Calculated properties

| formula | symmetry | case | theory | result |
|---|---|---|---|---|
| KLiZnO2 | C2/m | +1.2% uniaxial strain along [001] | PBEsol | energy relative to the unstrained cell 0.350 meV/atom; uniaxial stress, positive in tension 1.245 GPa |
| Ca3Ga3Si2SbO14 | P321 | -1.5% biaxial strain in the (0001) plane | r2SCAN | energy relative to the unstrained cell 3.879 meV/atom; mean in-plane stress, positive in tension -3.057 GPa |
| beta-HgS | F-43m | -2.4% uniaxial strain along [111] | r2SCAN-L | energy relative to the unstrained cell 2.519 meV/atom; uniaxial stress, positive in tension -1.204 GPa |
| MnPd5Si | P4/mmm | +2.4% biaxial strain in the (001) plane | MACE-MPA-0 (machine-learned potential) | energy relative to the unstrained cell 11.36 meV/atom; mean in-plane stress, positive in tension 4.686 GPa |
| Ti2SiGe | C2/m | +1% biaxial strain in the (100) plane | PET-OMat-S (machine-learned potential) | energy relative to the unstrained cell 1.241 meV/atom; mean in-plane stress, positive in tension 1.203 GPa |
| 1T-PtS2 | P-3m1 | +1% biaxial strain in the (10-10) plane | GFN1-xTB (tight binding) | energy relative to the unstrained cell -196.3 meV/atom; mean in-plane stress, positive in tension 2.480 GPa |
| InAl5As5Sb | Cm | -0.8% uniaxial strain along [010] | r2SCAN | energy relative to the unstrained cell 0.526 meV/atom; uniaxial stress, positive in tension -0.848 GPa |
| MgInSnSb | P4mm | +1.5% uniaxial strain along [001] | r2SCAN | energy relative to the unstrained cell -0.223 meV/atom; uniaxial stress, positive in tension -0.176 GPa |